Simulation summary

With DFT (PBEsol), we obtain for Mg4Au2In (space group R-3m) a DOS within ~0.2 eV of EF of 0.345 states/eV per atom, a Hill shear modulus of 21.37 GPa, a VRH Young's modulus of 57.60 GPa, a C11 of 105.0 GPa, a C12 of 61.98 GPa and a C13 of 36.99 GPa.
Calculations on Ca4GaSn (space group P4/mmm) with r2SCAN meta-GGA (remark: doubtful) yield a phonon-limited basal-plane resistivity at 300 K of 64.97 uOhm cm, a ρc (phonon-limited, 300 K) of 462.2 uOhm cm, an electron-phonon coupling constant λ of 0.288 and a mean free path of electrons at 300 K of 3.634 nm.